First-principles data

Crystal, Space group, System, Method, Remark, Substitution energy [eV]
monoclinic Ba4 In2 O1, "P21/m, no. 11", "S replacing O (S_O), 1/4 substitution", HSE, -, 1.80
Ni6SiSb, P4/mmm, "Bi substituting for Si, 1 in 4", rMS-RPBEl, doubtful: it includes the strain energy of another functional's geometry, 2.92
rhombohedral C4 N1 Ti5, "R-3m, no. 166", "Cl replacing C (Cl_C) (site 2 of 2), 1/16 substitution", r²SCAN, -, 1.20
trigonal Br6 Ge1 Pb2, "P-31m, no. 162", "Sb replacing Pb (Sb_Pb), 1/6 substitution", r²SCAN, doubtful: it includes the strain energy of another functional's geometry, 2.76
hexagonal Bi1 Sb1 Sc2, "P63/mmc, no. 194", "Ti replacing Sc (Ti_Sc), 1/16 substitution", GGA-PBEsol, -, 1.25
orthorhombic Ge1 Si10 Sn1, "Pmm2, no. 25", "As replacing Si (As_Si) (site 7 of 10), 1/20 substitution", LDA, doubtful: it includes the strain energy of another functional's geometry, 0.38
NaFeO2, Pc, "Cl substituting for O (site 2 of 2), 1 in 16", GGA-PBEsol, doubtful, 1.91
cubic Ca1 Pt2 Y1, "Fm-3m, no. 225", "Au replacing Pt (Au_Pt), 1/16 substitution", LDA, doubtful: it includes the strain energy of another functional's geometry, 0.50